DFT results

Within r²SCAN+rVV10 shifted to the HSE06 gap, AcPaPb2S6 [R3, rhombohedral] is found to have a direct absorption onset at α = 1 μm⁻¹ of 2.98 eV, a calculated absorption onset energy minus bandgap of 0.29 eV, a direct absorption onset at α = 10 μm⁻¹ of 3.25 eV, a direct-transition absorption coefficient α(589 nm) of 0.00 per μm and an ideal solar cell efficiency for a 0.5 μm thick absorber with direct absorption only of 4.2 %. LiPbPO4 [Pna21] was studied in r²SCAN shifted to the HSE06 gap+SOC, where its direct absorption onset at α = 1 μm⁻¹ equals 4.88 eV, its calculated absorption onset energy minus bandgap equals 0.43 eV, its direct absorption onset at α = 10 μm⁻¹ equals 5.14 eV, its direct-transition absorption coefficient α(589 nm) equals 0.00 per μm and its ideal solar cell efficiency for a 0.5 μm thick absorber with direct absorption only equals 0.0 %. magnesium aluminate [R3m, rhombohedral] was studied in r²SCAN shifted to the HSE06 gap, where its direct absorption onset at α = 1 μm⁻¹ equals 6.70 eV, its calculated absorption onset energy minus bandgap equals 0.45 eV, its direct absorption onset at α = 10 μm⁻¹ equals 7.65 eV, its direct-transition absorption coefficient α(589 nm) equals 0.00 per μm and its ideal solar cell efficiency for a 0.5 μm thick absorber with direct absorption only equals 0.0 %. C8H20Br4N2Pb [P21/c, monoclinic] was studied in r²SCAN+rVV10 shifted to the HSE06 gap, where its direct absorption onset at α = 1 μm⁻¹ equals 3.31 eV, its calculated absorption onset energy minus bandgap equals 0.00 eV, its direct absorption onset at α = 10 μm⁻¹ equals 4.09 eV, its direct-transition absorption coefficient α(589 nm) equals 0.00 per μm and its ideal solar cell efficiency for a 0.5 μm thick absorber with direct absorption only equals 2.1 %. Within r²SCAN shifted to the HSE06 gap, Rb2Pa2O5F2 [I4/mmm] is found to have a direct absorption onset at α = 1 μm⁻¹ of 5.27 eV, a calculated absorption onset energy minus bandgap of 0.55 eV, a direct absorption onset at α = 10 μm⁻¹ of 5.53 eV, a direct-transition absorption coefficient α(589 nm) of 0.00 per μm and an ideal solar cell efficiency for a 0.5 μm thick absorber with direct absorption only of 0.0 %. Br4CaPb [C2/m, monoclinic] was studied in r²SCAN shifted to the HSE06 gap+SOC, where its direct absorption onset at α = 1 μm⁻¹ equals 3.47 eV, its calculated absorption onset energy minus bandgap equals 0.09 eV, its direct absorption onset at α = 10 μm⁻¹ equals 3.83 eV, its direct-transition absorption coefficient α(589 nm) equals 0.00 per μm and its ideal solar cell efficiency for a 0.5 μm thick absorber with direct absorption only equals 1.3 %. RbSb(SO4)F2 [Pna21] was studied in r²SCAN shifted to the HSE06 gap, where its direct absorption onset at α = 1 μm⁻¹ equals 6.41 eV, its calculated absorption onset energy minus bandgap equals 0.17 eV, its direct absorption onset at α = 10 μm⁻¹ equals 6.43 eV, its direct-transition absorption coefficient α(589 nm) equals 0.00 per μm and its ideal solar cell efficiency for a 0.5 μm thick absorber with direct absorption only equals 0.0 %. C5H9O4PS [Pna21] was studied in r²SCAN+rVV10 shifted to the HSE06 gap, where its direct absorption onset at α = 1 μm⁻¹ equals 6.80 eV, its calculated absorption onset energy minus bandgap equals 0.04 eV, its direct absorption onset at α = 10 μm⁻¹ equals 6.93 eV, its direct-transition absorption coefficient α(589 nm) equals 0.00 per μm and its ideal solar cell efficiency for a 0.5 μm thick absorber with direct absorption only equals 0.0 %. Fe2Li4O7Si [P-1, triclinic] was studied in r²SCAN+U shifted to the HSE06 gap, where its direct absorption onset at α = 1 μm⁻¹ equals 3.71 eV, its calculated absorption onset energy minus bandgap equals 0.32 eV, its direct absorption onset at α = 10 μm⁻¹ equals 4.33 eV, its direct-transition absorption coefficient α(589 nm) equals 0.00 per μm and its ideal solar cell efficiency for a 0.5 μm thick absorber with direct absorption only equals 0.7 %. BaF8Ni2 [C2, monoclinic] was studied in r²SCAN+U shifted to the HSE06 gap, where its direct absorption onset at α = 1 μm⁻¹ equals 2.99 eV, its calculated absorption onset energy minus bandgap equals 0.10 eV, its direct absorption onset at α = 10 μm⁻¹ equals 3.02 eV, its direct-transition absorption coefficient α(589 nm) equals 0.00 per μm and its ideal solar cell efficiency for a 0.5 μm thick absorber with direct absorption only equals 4.5 %. Br6CdCeK [P-31c, trigonal] was studied in r²SCAN+U shifted to the HSE06 gap, where its direct absorption onset at α = 1 μm⁻¹ equals 5.64 eV, its calculated absorption onset energy minus bandgap equals 1.39 eV, its direct absorption onset at α = 10 μm⁻¹ equals 6.37 eV, its direct-transition absorption coefficient α(589 nm) equals 0.00 per μm and its ideal solar cell efficiency for a 0.5 μm thick absorber with direct absorption only equals 0.0 %. AuCl6K2Sb [P1, triclinic] was studied in r²SCAN+rVV10 shifted to the HSE06 gap, where its direct absorption onset at α = 1 μm⁻¹ equals 3.95 eV, its calculated absorption onset energy minus bandgap equals 0.15 eV, its direct absorption onset at α = 10 μm⁻¹ equals 4.10 eV, its direct-transition absorption coefficient α(589 nm) equals 0.00 per μm and its ideal solar cell efficiency for a 0.5 μm thick absorber with direct absorption only equals 0.0 %. Ag2CdCl6Cs2 [R-3m, rhombohedral] was studied in r²SCAN+rVV10 shifted to the HSE06 gap, where its direct absorption onset at α = 1 μm⁻¹ equals 3.45 eV, its calculated absorption onset energy minus bandgap equals 0.19 eV, its direct absorption onset at α = 10 μm⁻¹ equals 4.79 eV, its direct-transition absorption coefficient α(589 nm) equals 0.00 per μm and its ideal solar cell efficiency for a 0.5 μm thick absorber with direct absorption only equals 1.4 %. FLiMnO4S [P-1, triclinic] was studied in r²SCAN+U shifted to the HSE06 gap, where its direct absorption onset at α = 1 μm⁻¹ equals 6.55 eV, its calculated absorption onset energy minus bandgap equals 0.58 eV, its direct absorption onset at α = 10 μm⁻¹ equals 8.14 eV, its direct-transition absorption coefficient α(589 nm) equals 0.00 per μm and its ideal solar cell efficiency for a 0.5 μm thick absorber with direct absorption only equals 0.0 %. hexagonal yttrium fluorosulfide was studied in r²SCAN shifted to the HSE06 gap, where its direct absorption onset at α = 1 μm⁻¹ equals 4.36 eV, its calculated absorption onset energy minus bandgap equals 0.79 eV, its direct absorption onset at α = 10 μm⁻¹ equals 4.45 eV, its direct-transition absorption coefficient α(589 nm) equals 0.00 per μm and its ideal solar cell efficiency for a 0.5 μm thick absorber with direct absorption only equals 0.0 %. Cs4La3O8Y [R-3m, rhombohedral] was studied in r²SCAN shifted to the HSE06 gap, where its direct absorption onset at α = 1 μm⁻¹ equals 4.10 eV, its calculated absorption onset energy minus bandgap equals 0.27 eV, its direct absorption onset at α = 10 μm⁻¹ equals 5.79 eV, its direct-transition absorption coefficient α(589 nm) equals 0.00 per μm and its ideal solar cell efficiency for a 0.5 μm thick absorber with direct absorption only equals 0.0 %. ferroelectric sodium nitrite was studied in r²SCAN shifted to the HSE06 gap, where its direct absorption onset at α = 1 μm⁻¹ equals 4.58 eV, its calculated absorption onset energy minus bandgap equals 0.19 eV, its direct absorption onset at α = 10 μm⁻¹ equals 4.59 eV, its direct-transition absorption coefficient α(589 nm) equals 0.00 per μm and its ideal solar cell efficiency for a 0.5 μm thick absorber with direct absorption only equals 0.0 %. Within r²SCAN shifted to the HSE06 gap, GeNa2O6U [P42/m, tetragonal] is found to have a direct absorption onset at α = 1 μm⁻¹ of 4.49 eV, a calculated absorption onset energy minus bandgap of 0.05 eV, a direct absorption onset at α = 10 μm⁻¹ of 5.37 eV, a direct-transition absorption coefficient α(589 nm) of 0.00 per μm and an ideal solar cell efficiency for a 0.5 μm thick absorber with direct absorption only of 0.0 %. KNaPa2O6 [R3] was studied in r²SCAN shifted to the HSE06 gap+SOC, where its direct absorption onset at α = 1 μm⁻¹ equals 5.05 eV, its calculated absorption onset energy minus bandgap equals 0.65 eV, its direct absorption onset at α = 10 μm⁻¹ equals 5.63 eV, its direct-transition absorption coefficient α(589 nm) equals 0.00 per μm and its ideal solar cell efficiency for a 0.5 μm thick absorber with direct absorption only equals 0.0 %. ClF4Rb [I4/mcm, tetragonal] was studied in r²SCAN shifted to the HSE06 gap, where its direct absorption onset at α = 1 μm⁻¹ equals 5.97 eV, its calculated absorption onset energy minus bandgap equals 0.44 eV, its direct absorption onset at α = 10 μm⁻¹ equals 6.55 eV, its direct-transition absorption coefficient α(589 nm) equals 0.00 per μm and its ideal solar cell efficiency for a 0.5 μm thick absorber with direct absorption only equals 0.0 %. Within r²SCAN shifted to the HSE06 gap, RbGaAs2O7 [P-1] is found to have a direct absorption onset at α = 1 μm⁻¹ of 5.53 eV, a calculated absorption onset energy minus bandgap of 0.54 eV, a direct absorption onset at α = 10 μm⁻¹ of 6.26 eV, a direct-transition absorption coefficient α(589 nm) of 0.00 per μm and an ideal solar cell efficiency for a 0.5 μm thick absorber with direct absorption only of 0.0 %. Within r²SCAN+U shifted to the HSE06 gap, Fe2HLi3O14P4 [P-1, triclinic] is found to have a direct absorption onset at α = 1 μm⁻¹ of 4.50 eV, a calculated absorption onset energy minus bandgap of 0.15 eV, a direct absorption onset at α = 10 μm⁻¹ of 7.07 eV, a direct-transition absorption coefficient α(589 nm) of 0.00 per μm and an ideal solar cell efficiency for a 0.5 μm thick absorber with direct absorption only of 0.0 %. Within r²SCAN shifted to the HSE06 gap+SOC, Br6CaPb2 [R-3m, rhombohedral] is found to have a direct absorption onset at α = 1 μm⁻¹ of 3.01 eV, a calculated absorption onset energy minus bandgap of 0.06 eV, a direct absorption onset at α = 10 μm⁻¹ of 3.57 eV, a direct-transition absorption coefficient α(589 nm) of 0.00 per μm and an ideal solar cell efficiency for a 0.5 μm thick absorber with direct absorption only of 4.4 %. Within r²SCAN+rVV10 shifted to the HSE06 gap, AsI5Rb2 [I4mm, tetragonal] is found to have a direct absorption onset at α = 1 μm⁻¹ of 2.77 eV, a calculated absorption onset energy minus bandgap of 0.16 eV, a direct absorption onset at α = 10 μm⁻¹ of 2.84 eV, a direct-transition absorption coefficient α(589 nm) of 0.00 per μm and an ideal solar cell efficiency for a 0.5 μm thick absorber with direct absorption only of 7.0 %. Within r²SCAN shifted to the HSE06 gap, xenotime-type lutetium arsenate is found to have a direct absorption onset at α = 1 μm⁻¹ of 6.21 eV, a calculated absorption onset energy minus bandgap of 0.23 eV, a direct absorption onset at α = 10 μm⁻¹ of 7.06 eV, a direct-transition absorption coefficient α(589 nm) of 0.00 per μm and an ideal solar cell efficiency for a 0.5 μm thick absorber with direct absorption only of 0.0 %. Within r²SCAN shifted to the HSE06 gap, AlH6Y [R-3m, rhombohedral] is found to have a direct absorption onset at α = 1 μm⁻¹ of 3.77 eV, a calculated absorption onset energy minus bandgap of 0.70 eV, a direct absorption onset at α = 10 μm⁻¹ of 4.11 eV, a direct-transition absorption coefficient α(589 nm) of 0.00 per μm and an ideal solar cell efficiency for a 0.5 μm thick absorber with direct absorption only of 0.3 %. Within r²SCAN+rVV10 shifted to the HSE06 gap, Cs2Li2P2S6 [C2/m] is found to have a direct absorption onset at α = 1 μm⁻¹ of 3.93 eV, a calculated absorption onset energy minus bandgap of 0.28 eV, a direct absorption onset at α = 10 μm⁻¹ of 4.68 eV, a direct-transition absorption coefficient α(589 nm) of 0.00 per μm and an ideal solar cell efficiency for a 0.5 μm thick absorber with direct absorption only of 0.1 %. Br2Cl2CrRb2 [Cmce, orthorhombic] was studied in r²SCAN+U+rVV10 shifted to the HSE06 gap, where its direct absorption onset at α = 1 μm⁻¹ equals 2.86 eV, its calculated absorption onset energy minus bandgap equals 0.00 eV, its direct absorption onset at α = 10 μm⁻¹ equals 2.89 eV, its direct-transition absorption coefficient α(589 nm) equals 0.00 per μm and its ideal solar cell efficiency for a 0.5 μm thick absorber with direct absorption only equals 6.1 %. Within r²SCAN shifted to the HSE06 gap, BaO8Se2Zn [R-3, rhombohedral] is found to have a direct absorption onset at α = 1 μm⁻¹ of 5.99 eV, a calculated absorption onset energy minus bandgap of 0.62 eV, a direct absorption onset at α = 10 μm⁻¹ of 6.40 eV, a direct-transition absorption coefficient α(589 nm) of 0.00 per μm and an ideal solar cell efficiency for a 0.5 μm thick absorber with direct absorption only of 0.0 %. Within r²SCAN shifted to the HSE06 gap, orthorhombic potassium cyanide [Pmmn, orthorhombic] is found to have a direct absorption onset at α = 1 μm⁻¹ of 7.14 eV, a calculated absorption onset energy minus bandgap of 0.25 eV, a direct absorption onset at α = 10 μm⁻¹ of 7.51 eV, a direct-transition absorption coefficient α(589 nm) of 0.00 per μm and an ideal solar cell efficiency for a 0.5 μm thick absorber with direct absorption only of 0.0 %. AlF6Na2Rb [P21/c, monoclinic] was studied in r²SCAN shifted to the HSE06 gap, where its direct absorption onset at α = 1 μm⁻¹ equals 9.08 eV, its calculated absorption onset energy minus bandgap equals 0.39 eV, its direct absorption onset at α = 10 μm⁻¹ equals 9.64 eV, its direct-transition absorption coefficient α(589 nm) equals 0.00 per μm and its ideal solar cell efficiency for a 0.5 μm thick absorber with direct absorption only equals 0.0 %. Within r²SCAN shifted to the HSE06 gap, Na2HPO4·H2O [P-1, triclinic] is found to have a direct absorption onset at α = 1 μm⁻¹ of 7.66 eV, a calculated absorption onset energy minus bandgap of 0.83 eV, a direct absorption onset at α = 10 μm⁻¹ of 8.50 eV, a direct-transition absorption coefficient α(589 nm) of 0.00 per μm and an ideal solar cell efficiency for a 0.5 μm thick absorber with direct absorption only of 0.0 %.